Calculated properties

TiW [P4/mmm, #123]
functional: DFT (PBE)
net spin moment: 0.18 μ_B/atom

CoFe [Pm-3m, #221], +2% [111] uniaxial strain, lateral dimensions fixed
functional: DFT (PBEsol)
net spin moment: 2.23 μ_B/atom
observed: unstrained CoFe (Pm-3m): saturation moment per atom 2.5 μB (0 K)

NaLiVO2 [Cm, #8], +1.5% [010] uniaxial strain
functional: DFT (PBE)
net spin moment: 0.00 μ_B/atom

LaHo3N4 [Pm-3m, #221], in the unit cell of YHo3N4
functional: DFT (PBEsol)
net spin moment: 1.50 μ_B/atom

Cs2Tl3VO4 [Ibam, #72]
functional: PBE+U
net spin moment: 0.00 μ_B/atom

ordered ReSe0.5Te1.5 [P3m1, #156]
functional: rev-vdW-DF2
net spin moment: 0.12 μ_B/atom

LaMn3Si2 [P6/mmm], spins alternating (0001) planes
functional: WC
net spin moment: 0.00 μ_B/atom

Ca3VSe4 [Pm-3m, #221]
functional: DFT (PBEsol)
net spin moment: 0.00 μ_B/atom

manganese(II) telluride [Cmcm, #63], +2.4% [010] uniaxial strain
functional: r2SCAN meta-GGA
net spin moment: 0.00 μ_B/atom

Cu3Au-type Ni3Mn
functional: r2SCAN meta-GGA
net spin moment: 1.39 μ_B/atom
observed: saturation moment per atom 1.02 μB (Cu3Au type (L1_2))

A15 V3Ge [Pm-3n], on the lattice of V3Si
functional: DFT (PBEsol)
net spin moment: 0.00 μ_B/atom

HFeSe2 [Cmcm]
functional: DFT (PBEsol)
net spin moment: 0.15 μ_B/atom

Ba2NiCdC6 [Fm-3m, #225]
functional: DFT (PBE)
net spin moment: 0.00 μ_B/atom

Zr2VRu3Si3 [Amm2], -4.5% uniaxial strain along [100], other dimensions held
functional: DFT (PBEsol)
remark: doubtful
net spin moment: 0.03 μ_B/atom

rhodochrosite (manganese(II) carbonate) [R-3c, #167], (0001) biaxial strain, ε = -3%
functional: DFT (PBE)
net spin moment: 0.00 μ_B/atom

VSnS2Se2 [P-6m2], at 6 GPa
functional: r2SCAN+rVV10
net spin moment: 0.15 μ_B/atom

magnetite (ferroferric oxide), (001) biaxial strain, ε = +2.4%
functional: DFT-LDA
remark: not the ground state
net spin moment: 1.90 μ_B/atom
observed: unstrained Fe3O4 (inverse spinel, Fd-3m): saturation moment per atom 0.586 μB (low temperature)

BaPbRu2O6 [P42/mcm, #132]
functional: DFT (PBEsol)
net spin moment: 0.30 μ_B/atom

cobalt(II) chloride [C2/m, #12], in the unit cell of FeCl2
functional: r2SCAN+rVV10
net spin moment: 0.00 μ_B/atom

NaMgNdHg [F-43m], +2% uniaxial strain along [001], other dimensions held
functional: DFT (PBEsol)
remark: not the ground state
net spin moment: 1.04 μ_B/atom

gadolinium oxybromide [P4/nmm, #129], (001) biaxial strain, ε = -2%
functional: PBE+D3(BJ)
net spin moment: 2.33 μ_B/atom

Ni2AuAg [C2/m], spins alternating (100) planes
functional: DFT (PBE)
net spin moment: 0.00 μ_B/atom

VSn2S2Se4 [C2/m, #12]
functional: PBE+D3(BJ)
net spin moment: 0.12 μ_B/atom

MnFeNi2 [P4/mmm, #123], -3% equibiaxial strain in (001), other strain components zero
functional: DFT (PBE)
net spin moment: 0.00 μ_B/atom